Within EAM (force field), NiCo2Pt [No. 123] is found to have a lowest Γ-point phonon frequency excluding acoustic modes (imaginary reported as negative) of 150.5 cm-1.